| Compound | Symmetry | System | Method | Remark | Result | experimental value |
|---|---|---|---|---|---|---|
| AtCl₃ | Cmc2₁ | - | r2SCAN+D3(BJ) | - | unit-cell edge length a 6.659 Å; cell length b 9.931 Å; cell parameter along the c axis 7.653 Å; mass density 4.152 g/cm^3; mean NN distance 2.535 Å; minimum first-shell distance around At 2.460 Å | - |
| NaLaVO₄ | P4/nmm | uniaxial strain ∥ [001]: -1.5% | r²SCAN | not the ground state | unit-cell edge length a 3.787 Å; cell parameter along the c axis 12.46 Å; mass density 5.147 g/cm^3; mean NN distance 2.036 Å; minimum first-shell distance around O 1.666 Å; maximum distance from O to its first-shell neighbors 2.849 Å | - |
| SnPt₂S₂Se₄ | C2/m | - | r2SCAN+D3(BJ) | - | unit-cell edge length a 12.95 Å; cell length b 3.707 Å; cell parameter along the c axis 8.431 Å; mass density 7.438 g/cm^3; mean NN distance 2.464 Å; interaxial angle β in the conventional cell 101.4 deg | - |
| InAl3P3Sb | Pmm2 | +1.5% biaxial strain in the (001) plane | HSE06 | - | unit-cell edge length a 4.125 Å; cell length b 4.126 Å; cell parameter along the c axis 11.32 Å; mass density 3.537 g/cm^3; mean NN distance 2.462 Å; minimum first-shell distance around Sb 2.617 Å | - |
| LaPtI | P3̄m1 | - | r2SCAN+D3(BJ) | - | unit-cell edge length a 4.389 Å; cell parameter along the c axis 11.66 Å; mass density 7.866 g/cm^3; mean NN distance 2.993 Å; average bond length from I to its 3 closest atoms 3.325 Å | - |
| MgCdSSe | P3m1 | at p = 6 GPa | PBEsol | - | unit-cell edge length a 4.051 Å; cell parameter along the c axis 6.532 Å; mass density 4.432 g/cm^3; mean NN distance 2.422 Å; minimum first-shell distance around S 2.374 Å; maximum distance from S to its first-shell neighbors 2.468 Å | - |
| Ca₄TeSeF₄ | Cmmm | +2% (001) biaxial strain | HSE06 | - | unit-cell edge length a 5.602 Å; cell length b 12.66 Å; cell parameter along the c axis 5.408 Å; mass density 3.834 g/cm^3; mean NN distance 2.534 Å; minimum first-shell distance around F 2.346 Å | - |
| MnFeNi₄ | Pmmm | - | r²SCAN | - | unit-cell edge length a 2.599 Å; cell length b 3.348 Å; cell parameter along the c axis 7.777 Å; mass density 8.480 g/cm^3; mean NN distance 2.477 Å; average bond length from Fe to its 12 closest atoms 2.501 Å | - |
| NaCdIrH₆ | F4̄3m | - | HSE06 | - | unit-cell edge length a 6.957 Å; mass density 6.583 g/cm^3; mean NN distance 1.837 Å | - |
| Al₅AsSb₄ | R3m | at p = 1.5 GPa | HSE06 | - | unit-cell edge length a 4.260 Å; cell parameter along the c axis 52.23 Å; mass density 4.229 g/cm^3; mean NN distance 2.584 Å; minimum first-shell distance around As 2.454 Å; maximum distance from As to its first-shell neighbors 2.556 Å | - |
| Ga₂AlNP₂ | Imm2 | - | r²SCAN | - | unit-cell edge length a 3.614 Å; cell length b 3.671 Å; cell parameter along the c axis 15.08 Å; mass density 4.023 g/cm^3; mean NN distance 2.163 Å; minimum first-shell distance around P 2.294 Å | - |
| tantalum(IV) selenide (TaSe₂) | R3̄m | +1% (0001) biaxial strain | r2SCAN+D3(BJ) | - | unit-cell edge length a 3.514 Å; cell parameter along the c axis 19.14 Å; mass density 8.247 g/cm^3; mean NN distance 2.596 Å; minimum first-shell distance around Se 2.596 Å; maximum distance from Se to its first-shell neighbors 2.596 Å | unstrained TaSe2 (3R, R-3m): a = 3.428, c = 19.1 Å (phase reported at Ta excess x 0.03-0.25); unstrained TaSe2 (CdCl2 type, R-3m): density 8.593 g/cm³ (powder, X-ray density) |